B3LYP-D4/C-PCM with no outer waters predicts that aqueous [In(C2H3N)(H2O)5]³⁺ (octahedral, singlet, ligand bound by 1 N; ligand, in any protonation state: acetonitrile) has an In–N bond distance to the ligand of 2.186 Å, a distance from In to the nearest coordinated water oxygen of 2.196 Å and a longest In–water bond distance of 2.208 Å.